a-InZnO (In:Zn = 5:1), In atom (neighbours O at 2.09, 2.13, 2.18, 2.18 and 2.18 Å; H at 1.87 Å; nearest metal In at 3.13 Å; 1.87 Å from the defect) at an O vacancy holding one H (charge -1; as H on metal; the missing O was bonded to 3 In; nearest metals In at 1.9 Å, In at 2.0 Å, In at 2.4 Å, In at 2.7 Å and Zn at 4.0 Å)
functional: r²SCAN
remark: not checked against measurements; a learned potential made the glass; the structure isn't a minimum in HSE06; it may ionize in a larger cell; metals trap two of the electrons, and in HSE06 such forms are almost never as stable as charge +1; without the cell's charged background, about 0.2 eV higher per unit of positive charge; with the core hole its sign may differ
initial-state In 1s binding-energy shift (relative to its element's mean in the defect-free film): -0.59 eV
initial-state In 1s binding-energy shift (relative to the same atom without the defect): -0.12 eV

gaseous HfCl(OH)⁻, doublet, anion of: chloro(hydroxo)hafnium
functional: ωB97X-D3(BJ)
zero-point energy: 0.341 eV
lowest harmonic wavenumber: 31 cm-1
highest harmonic wavenumber: 4060 cm-1

Σ3 (11-1)/(-1-15) asymmetric tilt boundary about [1-10] in CsCl-type RhAl
functional: LAK + Landauer transport
remark: the same calculation in r2SCAN missed its lab check on pure metals' clean boundaries; may not be converged
specific resistance: 4.28 fΩ m²
mean electron reflection probability (incident from the (11-1) grain): 62.9 %
mean electron reflection probability (incident from the (-1-15) grain): 65.9 %
Landauer conductance per area: 0.1504 ×10¹⁵ S/m²

glassy InGaZnO4, O atom (bonded to 2 Ga and 1 Zn; 3.50 Å from the defect) at an O vacancy holding one H (charge +1; as H on metal; the missing O was bonded to 2 In, 1 Ga and 1 Zn; nearest metals Ga at 1.7 Å, In at 2.4 Å, Zn at 2.6 Å, In at 2.8 Å and Zn at 3.2 Å)
functional: LAK on r2SCAN geometries
remark: such values missed their lab check; a learned potential made the glass
quadrupole coupling C_Q of ¹⁷O: 4.93 MHz

a-HfO2 with an OH site density of 6.7 sites/nm², reaction MoCl5 → MoCl4* + Cl* at a full inhibitor layer of acetic acid (bound by AcOH + OH* → C2H3O2* + H2O; 6.7 per nm²), 1.19 nm² cell
functional: rev-vdW-DF2//r2SCAN+rVV10
remark: not checked against measurements; from a constrained structure, not a true saddle; one patch of a glass that a learned potential made
transition-state energy (relative to the separated reactants): 3.81 eV
activation barrier (from the adsorbed state): 4.99 eV
shift of the transition-state energy by the inhibitor (inhibited less uninhibited surface, each at its best site): 5.97 eV

amorphous 2:2:1 indium-gallium-zinc oxide, O atom (neighbours In at 2.09 Å (which has 5 O), In at 2.11 Å (5 O), Ga at 2.14 Å (5 O), In at 2.19 Å (6 O); 3.52 Å from the defect) at interstitial H (charge -1; as H on metal; nearest metals In at 1.9 Å, In at 2.0 Å, Zn at 2.5 Å, Ga at 2.7 Å and Zn at 3.1 Å)
functional: r²SCAN
remark: such values missed their lab check; a learned potential made the glass; usually not the lowest form at this charge; includes a lasting rearrangement of the glass
quadrupole coupling C_Q of ¹⁷O: -1.38 MHz
field-gradient asymmetry η: 0.59

O-transfer step from adsorbed CH3C(CH3)NC(CH3)(O)O to the Cu(111) surface, CH3C(CH3)NC(CH3)(O)O* → CH3C(CH3)NC(CH3)O* + O*
functional: harmonic transition-state theory on r2SCAN+rVV10//rev-vdW-DF2
remark: the same calculation in rev-vdW-DF2 missed its lab check on barriers
log10 of the forward rate constant in s⁻¹ (200 °C): 9.7
log10 of the forward rate constant in s⁻¹ (300 °C): 10.3
log10 of the forward rate constant in s⁻¹ (400 °C): 10.7
log10 of the backward rate constant in s⁻¹ (300 °C, per site at unit coverages): 9.1

clean (110) surface of tungsten, MoCl5 adsorbed on a full inhibitor layer of butanethiol (bound by BuSH → C4H9* + S* + ½ H2; 2.7 per nm²), 1.48 nm² cell, gas at 10 Pa
functional: transition-state theory on optB88-vdW//r2SCAN+rVV10
remark: not checked against measurements; the inhibitors move aside, over an unknown barrier; with estimated vibrations
log10 of the equilibrium fractional coverage by the intact molecule, ignoring reactions (400 °C): 0.0

ruthenium interstitial in amorphous LaAlO3, charge +4, Fermi level at mid-gap, mean over cells' lowest sites
functional: DD-PBE0 on r2SCAN geometries
remark: not checked against measurements; a learned potential made the glass
solution energy (against a free Ru atom): -1.83 eV

amorphous 2:1:3 indium-gallium-zinc oxide, O atom (bonded to 2 In and 1 Zn; to 2 In and 2 Zn without the defect; 2.73 Å from the defect) at an O vacancy holding two H (charge 0; as two H on metals; the missing O was bonded to 1 In, 1 Ga and 2 Zn; nearest metals Ga at 1.9 Å, Zn at 2.1 Å, Zn at 2.1 Å, In at 2.4 Å and Zn at 3.3 Å)
functional: LAK on r2SCAN geometries
remark: such values missed their lab check; a learned potential made the glass
quadrupole coupling C_Q of ¹⁷O: 4.59 MHz

a-Al2O3 with an OH site density of 7.2 sites/nm², reaction [C6H4N3]* + MoO2Cl2 → Cl* + [C6H4N3]MoO2Cl at a full inhibitor layer of benzotriazole (bound by benzotriazole + OH* → C6H4N3* + H2O; 3.6 per nm²), less one molecule per cell,, 1.11 nm² cell
functional: HSE06-D3(BJ)//r2SCAN+rVV10
remark: not checked against measurements; one patch of a glass that a learned potential made; the slab has a lower form
reaction energy (from the separated reactants to the adsorbed products): -0.23 eV
reaction energy (from the separated reactants to the separated products): 0.82 eV

W native oxide, modeled as a-WO3 with 4.1 OH/nm², MoO2Cl2 adsorbed on a full inhibitor layer of butanethiol (bound by BuSH + OH* → C4H9S* + H2O; 4.1 per nm²), 1.46 nm² cell
functional: transition-state theory on r2SCAN+rVV10
remark: not checked against measurements; one patch of a glass that a learned potential made; with estimated vibrations
Arrhenius activation energy of molecular desorption (400 °C): 0.76 eV
log10 of the prefactor of molecular desorption in s⁻¹ (400 °C): 17.7
log10 of the rate constant of molecular desorption in s⁻¹ (250 °C): 10.4
log10 of the rate constant of molecular desorption in s⁻¹ (400 °C): 12.0
log10 of the rate constant of molecular desorption in s⁻¹ (550 °C): 13.1

the reaction HiPr-amd* → iPr-amd* + H* on Co/Si-terminated CoSi(100), HiPr-amd: N,N'-diisopropylacetamidine, iPr-amd: N,N'-diisopropylacetamidinate
functional: rev-vdW-DF2
N-H distance in the transition state (breaking bond): 1.36 Å
magnitude of the transition state's imaginary frequency (rigid slab): 986 cm-1
net Bader charge on the adsorbate in the transition state: -0.43 e
zero-point correction to the forward barrier: -0.11 eV

La-doped ferroelectric orthorhombic ZrO2 (Pca2_1, 12.5% of cation sites) with charge-compensating vacancies on 3.12% of the O sites and the dopants successively filling adjacent cation planes perpendicular to the a axis, stress-free, Zr28La4O62 cell
functional: r2SCAN+rVV10
remark: a more distorted form of the stress-free polar phase is lower
mean Born effective charge of La: 4.24 e
mean Born effective charge of Zr: 5.34 e
mean Born effective charge of O: -2.68 e

gaseous SiFI, name: fluoroiodosilylene
functional: ωB97M-V//ωB97X-D3(BJ)
ground-state spin multiplicity: 1

an adlayer of atomic Al on Rh(211), 1.07 nm² cell
functional: optB88-vdW//rev-vdW-DF2
remark: not checked against measurements
mean formation energy per adsorbate (16.9 per nm², against Al(s)): -1.16 eV

Al(N(CH3)2)Cp adsorbed on Al-terminated Al3Ta(110)
functional: rev-vdW-DF2
longest C-C bond length within the adsorbate: 1.45 Å

dimerized Si(100) (2×1) with a monolayer of Cl, one on each dimer atom, Cl atom (bonded to Si of the surface) of reacted ClF3 (split into Cl (on Si) and 3 × F (on Si)), coverage 0.85 per nm²
functional: PBEsol ΔSCF on r2SCAN+rVV10 geometries
remark: not checked against measurements; other products may be lower
core-level Cl 2p3/2 binding-energy shift (relative to Cl bonded to 3 F in gaseous ClF3): -8.41 eV

displacement of H2O from [HfCl5(H2O)]⁻ by Cl⁻ to form [HfCl6]²⁻ in water
functional: ωB97M-V/SMD//B3LYP-D4 with 12 explicit outer waters
remark: this method missed its lab check; the method's mean absolute error on like measurements is 1.8 log units
log10 of the binding constant at 25 °C: -6.3
standard Gibbs energy of reaction at 25 °C: 35.8 kJ/mol

free pair of neutral strontium and lutetium atoms, lowest electronic state found, relative to the separate atoms
functional: scalar-relativistic Hartree-Fock
remark: not checked against measurements
interaction energy (0.8 Å apart): 561.4 eV
interaction energy (0.9 Å apart): 352.2 eV
interaction energy (1 Å apart): 227.3 eV
interaction energy (1.1 Å apart): 150.4 eV
interaction energy (1.2 Å apart): 101.3 eV
interaction energy (1.3 Å apart): 69.80 eV

the gas-phase reaction Fe(vtms)(CO)4 → Fe(CO)4 + SiMe3(vinyl), vtms: vinyltrimethylsilane
functional: a collision-limit estimate on PBE0-D3(BJ)
remark: not checked against measurements; a ground state's spin is unsure
log10 of an upper bound on the high-pressure rate constant in s⁻¹ (200 °C): 8.4
log10 of an upper bound on the high-pressure rate constant in s⁻¹ (300 °C): 10.6
log10 of an upper bound on the high-pressure rate constant in s⁻¹ (400 °C): 12.2

3C-SiC (space group F-43m), Pt migration by the interstitial mechanism, path: the lowest for long-range travel, charge 0
functional: GGA-PBEsol
remark: not checked against measurements
migration barrier: 2.04 eV
migration volume (positive if pressure raises the barrier): 0.3 Å³
slope of the migration barrier with tensile biaxial strain in the (001) plane (minimum over orientations): -74 meV/%
slope of the migration barrier with tensile biaxial strain in the (001) plane (maximum over orientations): 28 meV/%
slope of the migration barrier with tensile strain under uniaxial stress along [110] (minimum over orientations): -168 meV/%
slope of the migration barrier with tensile strain under uniaxial stress along [110] (maximum over orientations): 89 meV/%

gas-phase reaction AlCl2(OiPr) → AlCl2 + OiPr
functional: PBE0-D3(BJ)
Al-O distance to the leaving ligand in the reactant: 1.663 Å
total Wiberg-Mayer bond order to the leaving ligand: 0.83
relaxed force constant of the bond that breaks: 435 N/m
Bader charge on the leaving ligand in the reactant: -0.82 e
electronic dissociation energy to unrelaxed fragments: 466 kJ/mol

amorphous SiBCN with 8% H (modelled as Si28B24N54C8H10), one Kr atom, at one cell's bottleneck, in a ring of 3 Si, 4 B, 1 C and 6 N atoms, centred 1.44 Å from the nearest atom of the undisturbed glass, closest contact Kr to H 2.46 Å, at the transition state
functional: r2SCAN+rVV10
remark: the glass is a bond-switching model; bonds of the glass change
harmonic wavenumber of the guest with the glass held still (highest mode): 200 cm-1
harmonic wavenumber of the guest with the glass held still (2nd highest mode): 130 cm-1